The (111) surface of Mg6In2N [Fm-3m] (20.4 Å film) was studied in HSEsol (remark: doubtful: it includes the strain energy of another functional's geometry), where its surface energy γ equals 0.65 J m-2.